| crystal | symmetry | system | theory | remark | result |
|---|---|---|---|---|---|
| Si vacancy on the Si-terminated C40-NbSi₂(101̄1) surface | - | top atoms shifted to the lowest form found in the cut's own cell | r²SCAN | this method missed its lab check on pure metals' adatoms; its lowest form is 2 × Si vacancy plus Si adatom; a lower path may exist; this form of the face wouldn't be stable in equilibrium | migration barrier across [010] relative to the lowest metastable state on the path 1.10 eV; energy of the saddle point for diffusion perpendicular to [010] with respect to the unreconstructed defect 1.12 eV |
| titanium monosilicide | Pnma, #62 | Si_Ti–V_Ti defect complex | GGA-PBEsol | the same calculation in r2SCAN missed its lab check on diffusion in compounds; a lower path may exist | E_m (∥ a) from the lowest metastable minimum on the path 3.46 eV |